Y2ScAu in Imm2, (010) surface, 12.7 Å film | LDA | work function φ 3.54 eV
LiCd2GaSe2S2 in Fmm2, No. 42 | PBEsol | effective mass of electrons 0.17 m₀
Y3CuAl3Ge2 in P31m, neutral Al-on-Ge antisite, 27-atom cell | vdW-DF3-opt2 | near-Fermi-level density of states (DOS, window half-width ≈ 0.4 eV) 0.430 states/eV per atom
Au4In4SnBi3 in Pm, No. 6 | PET-MAD-S 1.6 (machine-learned potential) | polycrystalline shear modulus in the Voigt-Reuss-Hill approximation 11.33 GPa | isotropic Young's modulus in the Voigt–Reuss–Hill (VRH) scheme 32.02 GPa | highest zone-center phonon frequency of the computed cell 144.0 cm⁻¹ | Poisson's ratio (Voigt–Reuss–Hill average) 0.413 | speed of sound (longitudinal, polycrystalline) 2.667 km s⁻¹ | isotropic aggregate V_S 1.025 km s⁻¹